DFT results

According to LAK, Sn2SiGeO8 [Imm2] has a hole eff. mass (directional harmonic avg.) of 1.441 m_e.
At the PET-MAD-S 1.6 (machine-learned potential) level, scandium orthotantalate [P21, #4] ([100] axis strained uniaxially by -0.5%) shows a strain energy of 0.227 meV per atom and a uniaxial stress (tension positive) of -1.330 GPa.
According to PET-OMat-S (machine-learned potential), Hg2ZnS2Se [P3m1] has a cell volume per atom of 26 Å³/atom.
At the DFT (PBEsol) level, Sr2RuSnO6 [C2/m, #12] shows a DOS within ~0.2 eV of EF of 0.488 states/eV per atom, an electron spin polarization in an energy window around EF of -99.20 % and a largest on-site spin moment of 1.371 Bohr magnetons.
According to MACE-MPA-0 (machine-learned potential), Mg2LaSbO6 [R-3, #148] has a cell volume per atom of 13 Å³/atom.
According to DFT-LDA, CsCdI2Br [C2, #5] has a cell volume per atom of 36 Å³/atom.
At the r2SCAN meta-GGA level, MoZrV2Si4 [Pmm2] (on the lattice of HfZrV2Si4) shows an average nearest-neighbour interatomic distance of 2.558 Å and an average Mo-site bond length (12 nearest neighbors) of 2.833 Å.
According to DFT (PBE), omeiite (OsAs2) [Pnnm] has a formation energy of -0.2 eV atom⁻¹.
At the DFT (PBEsol) level, ordered Zr0.5Ti0.5Sn [Pmn21, #31] (-0.75% (010) biaxial strain) shows a cell volume per atom of 21 Å³/atom.
According to DFT (PBEsol), HfZn [Pm-3m, #221] has a bulk modulus B0 of 128 GPa.
At the HSE06@PBE level, BaPbHf2O6 [P4/mmm, #123] (remark: doubtful: the step to a band edge, which was taken from another method's bands, may not hold here) shows a calculated bandgap of 4.9 eV.
According to r2SCAN+D3(BJ)-ATM, Ag2In2SeS3 [C2, #5] has a cell volume per atom of 25 Å³/atom.